We ran HISS on Zr2PbGeS6Se2 in Cm (+0.5% biaxial strain in the (100) plane) and found that its theoretical VBM–CBM gap is 1.4 eV.